First-principles data

We ran N12 on PtPdZn4 [C2/m] (remark: doubtful: it includes the strain energy of another functional's geometry) and found that its energy of formation is -0.43 eV per atom.
We ran r²SCAN+D3(BJ)-ATM on the neutral point defect Va_N (site 2 of 3) in monoclinic Mg3MoN4 [C2/m] (48-site supercell) (remark: doubtful: differences from other cells or methods may come from unequal k-meshes, smearings or other settings) and found that its largest spin moment on one atom is 0.491 μB.
We ran HSE on the (10-10) surface of RbKNaSb [P-3m1] (14.6 Å film) (remark: doubtful: the gap is so narrow that the bands may be crossed or inverted) and found that its calculated smallest direct gap is 0.065 eV.
We ran r²SCAN+D3(BJ)-ATM on the neutral point defect Al_Ga in a sheet of GaAlSe3 (60-site supercell) and found that its ionization potential is 6.46 eV.
When Mg substituting for Si in Co2AlSi2 [P-3m1] (8.33% Mg) is calculated with LDA, the density of states within about 0.4 eV of the Fermi level is 0.451 states/eV per atom.
We ran r²SCAN on hexagonal Co12Ni3Pd [P-6m2] (remark: doubtful: it includes the strain energy of another functional's geometry) and found that its energy of mixing from Co3Ni and Co3Pd in the P-6m2 structure is 1.204 meV/atom.
We ran HSE03 on MnCo3Fe6Ni6 [I4mm] and found that its density of states within about 0.4 eV of the Fermi level is 0.374 states/eV per atom, its spin polarisation near the Fermi level is -40.41 % and its largest spin moment on one atom is 3.823 μB.
We ran r²SCAN+rVV10 on the point defect Hf_Ni in tetragonal dinickel boride [I4/mcm] (1 out of 16) and found that its density of states within about 0.4 eV of the Fermi level is 0.492 states/eV per atom.
We ran N12-SX on a (110)-oriented orthorhombic sodium peroxide surface [Cmce] (10.7 Å thick) and found that its electron affinity is 1.10 eV.
We ran HSE on a film with its surfaces parallel to the (10-10) planes of Ca2MgIn6 (thickness ≈ 11 Å, indices referred to the ordered cell) and found that its calculated band gap is 0.00 eV.
We ran rev-vdW-DF2 on monoclinic BiSbSTe2 [Cm] and found that its mean electron mass is 0.18 electron masses.
We ran mBEEF on a neutral Mn-on-At antisite in MnAt2 [C2/m] (36-atom cell) and found that its net spin moment of the cell is 4 μB and its largest spin moment on one atom is 4.503 μB.
We ran r²SCAN+D4 on P substituting for Te (site 5 of 5) in Cd4Hg2SeTe5 [P3m1] (1 in 15) and found that its substitution energy is 1.17 eV.
When a nanosheet of trigonal Zr3SSe5 [P31m] (2-layer) is calculated with r²SCAN-L, the electron affinity is 5.10 eV.
We ran GGA-PBEsol on the point defect Cl_Br (site 2 of 2) in orthorhombic Cs5HBr4 [Fmmm] (1 out of 12) (remark: doubtful: the cells may differ in a second way, such as a distortion that only some of them made, so their differences needn't come from the stated change) and found that its calculated widest gap near the Fermi level is 2.591 eV and its calculated gap between filled and empty levels is 2.591 eV.
When the neutral point defect Va_Fe (site 2 of 4) in cubic Fe15Pd [Pm-3m] (32-atom supercell, Fe-rich conditions) is calculated with r²SCAN, the defect formation energy is 1.82 eV.
When tetragonal Sc2Ni2In [P4/mbm] is calculated with PET-MAD-S 1.6 (machine-learned potential), the volume is 16.9 Å³ per atom.
We ran vdW-DF-cx on the point defect Rh_V in paramontroseite vanadium dioxide (1 out of 8) (remark: doubtful: it includes the strain energy of another functional's geometry) and found that its substitution energy is 4.56 eV.
We ran HSE on a (001)-oriented monoclinic Fe2Pt2Pd5 surface [C2/m] (7.8 Å thick) and found that its net moment is 1.08 μB per atom.
We ran r²SCAN on orthorhombic IrAsTe [Pca21] and found that its mean electron mass is 0.79 electron masses.
When the (100) surface of Fe5Co4Ge [C2/m] (23.0 Å film) is calculated with r²SCAN, the calculated band gap is 0.00 eV.
When a nanosheet of rhombohedral cadmium(II) chloride [R-3m] (5-layer) is calculated with rev-vdW-DF2, the mean electron mass is 0.36 electron masses.
When a (100)-oriented tetragonal CaCo2B2N surface [I4/mmm] (3.4 Å thick) is calculated with LDA, the net moment is 0.29 μB per atom.
When triclinic MoSi3C4 [P1] is calculated with r²SCAN, the lattice constant a is 3.058 Å, the lattice constant b is 5.515 Å and the lattice constant c is 5.518 Å.